Computed values

Calculations on ZrWC2 (No. 25) with DFT (PBE) yield a bulk modulus B of 257 GPa.
Calculations on ZrSn3S8 (R-3m) (-1% uniaxial strain along [0001]) with RPBE yield a CBM effective mass of 0.18 mₑ.
With LDA (VWN), we obtain for Li6HgO4 (No. 137) a hole effective mass (harmonic mean over directions) of 2.037 mₑ.
With WC, we obtain for Li8HfO6 (R-3) (at 3 GPa) a calculated Eg (direct) of 5.733 eV.